Calculated properties

When ScZr₃C₄ [P2/c] is calculated with r²SCAN, the reflectance (450 nm) is 38 %, the reflectance (550 nm) is 45 %, the reflectance (633 nm) is 49 % and the reflectance (650 nm) is 50 %.

When Mg3Cu8Sn [R3m] is calculated with r²SCAN, the reflectance (450 nm) is 64 %, the reflectance (550 nm) is 69 %, the reflectance (633 nm) is 68 % and the reflectance (650 nm) is 68 %.

We ran r²SCAN on Zr₄Ti₃Co₂ [C2/m] and found that its reflectance (450 nm) is 54 %, its reflectance (550 nm) is 56 %, its reflectance (633 nm) is 58 % and its reflectance (650 nm) is 58 %.

We ran r²SCAN on FeIrP [F-43m] and found that its reflectance (450 nm) is 62 %, its reflectance (550 nm) is 58 %, its reflectance (633 nm) is 60 % and its reflectance (650 nm) is 61 %.

When NiPt2Ag [R3m] is calculated with r²SCAN, the reflectance (450 nm) is 56 %, the reflectance (550 nm) is 61 %, the reflectance (633 nm) is 66 % and the reflectance (650 nm) is 67 %.

When La₄Bi₂O [I4/mmm] is calculated with r²SCAN+rVV10, the reflectance (450 nm) is 33 %, the reflectance (550 nm) is 36 %, the reflectance (633 nm) is 36 % and the reflectance (650 nm) is 36 %.

We ran r²SCAN on Li₂BaMg₂Ge₂ [R-3m] and found that its reflectance (450 nm) is 43 %, its reflectance (550 nm) is 44 %, its reflectance (633 nm) is 45 % and its reflectance (650 nm) is 44 %.

When InGa₂Sn₄ [Cmmm] is calculated with r²SCAN, the reflectance (450 nm) is 85 %, the reflectance (550 nm) is 84 %, the reflectance (633 nm) is 84 % and the reflectance (650 nm) is 84 %.

We ran r²SCAN on DyNiSn [P-62m] and found that its reflectance (450 nm) is 45 %, its reflectance (550 nm) is 47 %, its reflectance (633 nm) is 57 % and its reflectance (650 nm) is 57 %.

When Hf₅Zr [P-62m] is calculated with r²SCAN, the reflectance (450 nm) is 57 %, the reflectance (550 nm) is 58 %, the reflectance (633 nm) is 56 % and the reflectance (650 nm) is 55 %.

We ran r²SCAN on BaMgAl [Pnma] and found that its reflectance (450 nm) is 58 %, its reflectance (550 nm) is 53 %, its reflectance (633 nm) is 54 % and its reflectance (650 nm) is 56 %.

When MgHfRuRh [F-43m] is calculated with r²SCAN, the reflectance (450 nm) is 43 %, the reflectance (550 nm) is 39 %, the reflectance (633 nm) is 57 % and the reflectance (650 nm) is 59 %.

We ran r²SCAN on MnAlCr₄S₈ [F-43m] and found that its reflectance (450 nm) is 30 %, its reflectance (550 nm) is 29 %, its reflectance (633 nm) is 26 % and its reflectance (650 nm) is 26 %.

We ran r²SCAN on NbIr [P2₁/m] and found that its reflectance (450 nm) is 55 %, its reflectance (550 nm) is 54 %, its reflectance (633 nm) is 53 % and its reflectance (650 nm) is 54 %.

We ran r²SCAN on Ta₃VFe₂ [P4/mmm] and found that its reflectance (450 nm) is 52 %, its reflectance (550 nm) is 58 %, its reflectance (633 nm) is 60 % and its reflectance (650 nm) is 60 %.

When Mg₂Ga₅ [C2/m] is calculated with r²SCAN, the reflectance (450 nm) is 88 %, the reflectance (550 nm) is 86 %, the reflectance (633 nm) is 86 % and the reflectance (650 nm) is 86 %.

When ScNi₂Sn [P6₃/mmc] is calculated with r²SCAN, the reflectance (450 nm) is 43 %, the reflectance (550 nm) is 46 %, the reflectance (633 nm) is 48 % and the reflectance (650 nm) is 48 %.

When Ta3Al [Pm-3n] is calculated with r²SCAN, the reflectance (450 nm) is 57 %, the reflectance (550 nm) is 60 %, the reflectance (633 nm) is 59 % and the reflectance (650 nm) is 58 %.

We ran r²SCAN+rVV10 on BaNiSb₂ [Cmcm] and found that its reflectance (450 nm) is 42 %, its reflectance (550 nm) is 44 %, its reflectance (633 nm) is 48 % and its reflectance (650 nm) is 50 %.

We ran r²SCAN on K₂Ag [P6/mmm] and found that its reflectance (450 nm) is 53 %, its reflectance (550 nm) is 59 %, its reflectance (633 nm) is 54 % and its reflectance (650 nm) is 52 %.

We ran r²SCAN on CaGa₆Al₂ [Immm] and found that its reflectance (450 nm) is 73 %, its reflectance (550 nm) is 70 %, its reflectance (633 nm) is 67 % and its reflectance (650 nm) is 66 %.

We ran r²SCAN on LaCu₅Ga₇ [Imm2] and found that its reflectance (450 nm) is 65 %, its reflectance (550 nm) is 70 %, its reflectance (633 nm) is 68 % and its reflectance (650 nm) is 68 %.

We ran r²SCAN on Zn₃Ga₂Al₃ [Cmcm] and found that its reflectance (450 nm) is 85 %, its reflectance (550 nm) is 84 %, its reflectance (633 nm) is 80 % and its reflectance (650 nm) is 80 %.

When Y₂Zn₁₂Ga₅ [R-3m] is calculated with r²SCAN, the reflectance (450 nm) is 72 %, the reflectance (550 nm) is 67 %, the reflectance (633 nm) is 68 % and the reflectance (650 nm) is 68 %.

When Ta4Zn5 [I4/mmm] is calculated with r²SCAN, the reflectance (450 nm) is 49 %, the reflectance (550 nm) is 50 %, the reflectance (633 nm) is 49 % and the reflectance (650 nm) is 50 %.

We ran r²SCAN on La3Ir2PdSn3 [P-62m] and found that its reflectance (450 nm) is 48 %, its reflectance (550 nm) is 50 %, its reflectance (633 nm) is 50 % and its reflectance (650 nm) is 51 %.

We ran r²SCAN on Ca8Si11 [Imm2] and found that its reflectance (450 nm) is 42 %, its reflectance (550 nm) is 37 %, its reflectance (633 nm) is 35 % and its reflectance (650 nm) is 35 %.

When CaLaNiO₄ [I4mm] is calculated with r²SCAN+U, the reflectance (450 nm) is 11 %, the reflectance (550 nm) is 10 %, the reflectance (633 nm) is 12 % and the reflectance (650 nm) is 13 %.

When Sr2Pt2In [Immm] is calculated with r²SCAN, the reflectance (450 nm) is 38 %, the reflectance (550 nm) is 50 %, the reflectance (633 nm) is 51 % and the reflectance (650 nm) is 51 %.

We ran r²SCAN+rVV10 on Mg₂GeBi [R3m] and found that its reflectance (450 nm) is 49 %, its reflectance (550 nm) is 39 %, its reflectance (633 nm) is 39 % and its reflectance (650 nm) is 38 %.

We ran r²SCAN on Sc₂RhAg [P4/mmm] and found that its reflectance (450 nm) is 35 %, its reflectance (550 nm) is 33 %, its reflectance (633 nm) is 48 % and its reflectance (650 nm) is 51 %.

We ran r²SCAN on Ca2LaSc [P4mm] and found that its reflectance (450 nm) is 57 %, its reflectance (550 nm) is 63 %, its reflectance (633 nm) is 65 % and its reflectance (650 nm) is 66 %.